DFT results

compound, space group, case, functional, cell parameter a [Å], cell length c [Å], average distance from the dopant site to its 2 nearest neighbors [Å], ΔV_atom/V_atom [%]
Cs2PtC2, P-3m1, "substitutional Au on the Pt site (AuPt), 1-in-6 replacement", PBEsol, 5.611, 5.210, 1.976, 0.851